| crystal | symmetry | system | method | remark | result |
|---|---|---|---|---|---|
| MgCd₂Se₃ | P-3m1 | (11-20) surface plane, 7.9 Å thick | r²SCAN | - | surface energy per unit area 0.59 J m⁻² |
| Hg₃Zn₂SeTe₄ | Imm2 | (010) surface plane, 6.6 Å thick | HSE | - | theoretical smallest direct gap 1.541 eV |
| Ti₃GaC | Pm-3m | neutral missing Ga atom, cell size N_atoms = 40 | r²SCAN | - | mean outward displacement of first-shell atoms from the defect site 0.058 Å; maximum atomic displacement in the host lattice 0.058 Å |
| WMoS₂Te₂ | R3m | substitutional Bi impurity at the Mo site, 1 of 4 replaced | TASK | doubtful: the moment doesn't fit the electron count, so bands are partly filled on this k-mesh | net spin magnetic moment per cell 0.558 μ_B; maximum site-projected spin moment 0.100 μ_B |
| Ti₂B₃ | C2/c | - | r²SCAN | - | a 3.238 Å; lattice parameter b 19.00 Å; unit-cell edge length c 3.031 Å |
| V₂Ir₉Zn | P4/mmm | substitutional Ti impurity at the vanadium site, 1 of 8 replaced | vdW-DF2 | - | electronic density of states near the Fermi level (within about 0.4 eV) 0.800 states/eV per atom |
| V7Ge | Pm-3 | Sn substituting for Ge, 1 in 4 | HSE | - | electronic density of states near the Fermi level (within about 0.4 eV) 0.684 states/eV per atom |
| PdTe₄ | Pmna | substitutional P impurity at the Te site (4-fold site), 1 of 32 replaced | r²SCAN+D3(BJ) | - | a 7.319 Å; lattice parameter b 7.067 Å; unit-cell edge length c 5.377 Å; mean dopant–neighbour distance over the 4 closest atoms 2.563 Å; volumetric strain based on volume per atom -0.585 % |
| V₆AlGe | Pm-3 | substitutional Pb impurity at the Ge site, 1 of 4 replaced | r²SCAN+rVV10 | - | substitutional energy 2.14 eV |
| Pt₄Sn | Imma | - | HSE | doubtful: it includes the strain energy of another functional's geometry | ΔEf -0.34 eV/atom |
| Sr₂GdO₄ | Pbam | (010) surface plane, 5.0 Å thick | HSE | - | maximum site-projected spin moment 6.832 μ_B |
| Pb₄Cd₃SnSe₈ | Pm | - | HSE | - | theoretical maximum gap around the Fermi energy 0.785 eV; theoretical energy gap between occupied and unoccupied states 0.785 eV |